| compound | method | remark | site-exchange rate per path with a top-layer atom, 25 °C [s⁻¹] | site-exchange rate per path with a top-layer atom, 100 °C [s⁻¹] | site-exchange rate per path with a top-layer atom, 250 °C [s⁻¹] | site-exchange rate per path with a top-layer atom, 400 °C [s⁻¹] |
|---|---|---|---|---|---|---|
| single Ru_ad on Ru-substituted Cu(100) (top-layer Ru atomic fraction 0.25) | transition-state theory on r²SCAN+rVV10 with PBEsol's prefactor | not checked against measurements; the slab's magnetism may be an artefact; the added element's arrangement is assumed; the prefactor is assumed, and may be tenfold off | 2.1e+06 | 4e+07 | 1.1e+09 | 7.3e+09 |
| one adsorbed Al atom on an Mo(100) substrate | transition-state theory on RPBE with PBEsol's prefactor | the same calculation in r2SCAN+rVV10 missed its lab check on barriers; the prefactor is assumed, and may be tenfold off | 7.4e-11 | 3e-06 | 0.54 | 440 |